Computed values

formula & space group & case & theory & remark & result \\
\hline
TaMoCO & P3m1 & - & PBEsol & - & N(E) within ~0.2 eV of E_F 0.517 states/eV per atom; mean magnitude of the group velocity on the Fermi surface 3.824 10⁵ m/s; Voigt–Reuss–Hill shear modulus 102.2 GPa; Young's modulus E in the Hill approximation 272.4 GPa; C11 442.3 GPa; C12 244.5 GPa \\
HfWN & P3m1, No. 156 & - & PW91 & - & N(E) within ~0.2 eV of E_F 0.315 states/eV per atom; mean magnitude of the group velocity on the Fermi surface 6.168 10⁵ m/s \\
Ti2TaRu3 & P4/mmm, No. 123 & - & vdW-DF-cx & doubtful & N(E) within ~0.2 eV of E_F 0.548 states/eV per atom \\
AlB2-type TaB2 & P6/mmm & - & PBEsol & - & N(E) within ~0.2 eV of E_F 0.336 states/eV per atom; mean magnitude of the group velocity on the Fermi surface 8.795 10⁵ m/s; orientationally averaged unscreened plasma frequency 9.197 eV; in-plane Drude plasma frequency 9.108 eV; c-axis Drude plasma frequency 9.372 eV; (ρλ)_avg over directions 5.719 10⁻¹⁶ Ω m² \\
Sc2YN3 & I4/mmm & - & PBEsol & - & N(E) within ~0.2 eV of E_F 0.027 states/eV per atom; Voigt–Reuss–Hill shear modulus 145.9 GPa; Young's modulus E in the Hill approximation 349.0 GPa; C11 384.3 GPa; C12 92.61 GPa; C13 93.86 GPa \\
LuPd2Sb & Fm-3m, No. 225 & - & PBEsol & - & N(E) within ~0.2 eV of E_F 0.283 states/eV per atom; mean magnitude of the group velocity on the Fermi surface 5.579 10⁵ m/s \\
Al & I41/amd, No. 141 & - & PBE & - & N(E) within ~0.2 eV of E_F 0.487 states/eV per atom; mean magnitude of the group velocity on the Fermi surface 13.93 10⁵ m/s \\
α-Ca & - & [001], [110] shear strain component = +4.5% & PW91 & - & N(E) within ~0.2 eV of E_F 1.231 states/eV per atom; orientationally averaged unscreened plasma frequency 3.974 eV; (ρλ)_avg over directions 13.69 10⁻¹⁶ Ω m²; strain energy 3.707 meV atom⁻¹; shear component of the stress tensor 0.675 GPa \\
NaSn & P4/mmm, No. 123 & - & r2SCAN & doubtful: the k-mesh, or the interpolation on it, may be too coarse & N(E) within ~0.2 eV of E_F 0.422 states/eV per atom \\
α-NiS & P63/mmc, No. 194 & - & PBE & - & N(E) within ~0.2 eV of E_F 0.687 states/eV per atom; mean magnitude of the group velocity on the Fermi surface 3.221 10⁵ m/s \\
alpha-Sn & Fd-3m & -3% biaxial strain in the (001) plane & LDA & - & N(E) within ~0.2 eV of E_F 0.054 states/eV per atom; strain energy 13.77 meV atom⁻¹; mean in-plane stress σ_∥ (positive = tensile) -2.227 GPa \\
TaVN2 & Imm2 & - & r2SCAN & doubtful & N(E) within ~0.2 eV of E_F 0.065 states/eV per atom \\
TaMoC2 & P-6m2, No. 187 & - & PBE & - & N(E) within ~0.2 eV of E_F 0.501 states/eV per atom; mean magnitude of the group velocity on the Fermi surface 3.718 10⁵ m/s \\
LuCu2Si2 & I4/mmm, No. 139 & - & PBEsol & - & N(E) within ~0.2 eV of E_F 0.200 states/eV per atom; orientationally averaged unscreened plasma frequency 4.860 eV; in-plane Drude plasma frequency 4.978 eV; c-axis Drude plasma frequency 4.614 eV; (ρλ)_avg over directions 16.98 10⁻¹⁶ Ω m²; basal-plane resistivity scaling figure of merit (ρ_0λ) 17.34 10⁻¹⁶ Ω m² \\
Pt2Cu3 & P-3m1, No. 164 & - & LDA & - & N(E) within ~0.2 eV of E_F 0.913 states/eV per atom \\
NiAl2 & P-3m1, No. 164 & - & LDA & - & N(E) within ~0.2 eV of E_F 0.404 states/eV per atom; mean magnitude of the group velocity on the Fermi surface 6.048 10⁵ m/s \\